First-principles data

Compound	Space group	System	Functional	Remark	Result
film of P6₃/mmc Ti₃AlC₂(0001) on I4₁/a AgTcO₄(101)	-	-	r2SCAN+rVV10 with HSE06 band edges	this method failed a lab check: a barrier's change between two metals on one substrate	E_c − E_F at the interface 0.0127 eV; E_F − E_v at the interface 2.50 eV
I4₁md NbAs(101) on top of P6₃/mmc Ti₂GaN(0001)	-	-	r2SCAN+rVV10	-	interfacial work of separation 3.96 J/m2; shortest distance across the interface 2.37 Å; interfacial contact potential -0.410 eV
film of P2₁/c As₂Se₃(010) on Pbam PbZrO₃(100)	-	-	r2SCAN+rVV10 with HSE06 band edges	-	valence band offset of As₂Se₃ with respect to PbZrO₃ 0.740 eV; conduction band offset of As₂Se₃ with respect to PbZrO₃ -0.829 eV
film of P6₃/mmc TlInS₂(0001) on Fm3̄m NaF(100)	-	-	r2SCAN+rVV10 with HSE06 band edges	-	valence band offset of TlInS₂ with respect to NaF 4.13 eV; conduction band offset of TlInS₂ with respect to NaF -3.93 eV
Pm-3m HoHg(110) on Ia-3 Tm2O3(110)	-	-	r2SCAN+rVV10	-	shortest distance across the interface 2.19 Å; interface dipole 2.55 eV
1L-InSe/1L-GeBi₂Te₄	-	-	r2SCAN+rVV10 with HSE06 band edges	this method failed a lab check: barrier for holes	valence band offset of GeBi₂Te₄ with respect to InSe 1.09 eV
Hf₂Sn	P6₃/mmc, #194	partner: Cu(111), face: (1 1 0)	DFT-r2SCAN	-	work of adhesion at the interface with Cu(111) calculated with the r2SCAN functional 2.55 J/m2
a-AlPO₄ deposited on 4H-SiC	-	-	r2SCAN with hybrid band edges	a learned potential made the glass	valence-band offset ΔE_v (hole barrier) 2.50 eV
Pnma YScO3(100) on P4mm BaTiO3(110), fit 2	-	-	r2SCAN+rVV10 with HSE06 band edges	-	valence band offset of YScO₃ with respect to BaTiO₃ -0.239 eV; conduction band offset of YScO₃ with respect to BaTiO₃ 2.78 eV
Sr/AlP(110) interface	-	-	r2SCAN with HSE06 band edges	this method failed a lab check: a barrier's change between two contacts on one III–V crystal; this method failed a lab check: a barrier's change between two nitrides or other such compounds on Si or Ge	E_c − E_F at the interface 0.303 eV; E_F − E_v at the interface 1.96 eV
P6₃/mmc Hf(101̄0) on top of Pnma Cr₃C(001)	-	-	r2SCAN+rVV10	-	interfacial work of separation 5.47 J/m2; shortest distance across the interface 2.36 Å; interfacial contact potential -0.591 eV
Fe₇GaAl₄	Cm, #8	-	DFT-r2SCAN	the magnetic order is undecided	magnetization M 0.00 μB per atom